[r2SCAN+rVV10] α-cristobalite SiO2(101) with 4.9 single silanols per nm², reaction O-SiMe3* + H → O-SiMe2(CH2)* + H2 (hydrogen abstraction by a radical; following O-H* + SiMe3(NMe2) → O-SiMe3* + HNMe2; the grafted Si is bonded to one O of the surface), 1.63 nm² cell (remark: not checked against measurements): adsorption energy of the reactant before it reacts (negative values mean binding) = -0.04 eV, ΔE_rxn from the separated reactants to the separated products = -0.21 eV, E(adsorbed products) − E(separated reactants), before desorption = -0.23 eV, energy cost of desorbing the gaseous product from the surface = 0.02 eV
[RPBE//r2SCAN+rVV10] (2×1) phase of H-covered Si(001), reaction Si3H8(g) + H* → Si2H5* + SiH4(g) (exchange with a surface group; the molecule's Si atom gives one of its own H atoms to the leaving group, and takes the surface's) at a surface Si atom, surface supercell of 2.36 nm² (remark: not checked against measurements): adsorption energy of the reactant before it reacts (negative values mean binding) = 0.43 eV, ΔE_rxn from the separated reactants to the separated products = 0.10 eV, E(adsorbed products) − E(separated reactants), before desorption = 0.33 eV, energy cost of desorbing the gaseous product from the surface = -0.23 eV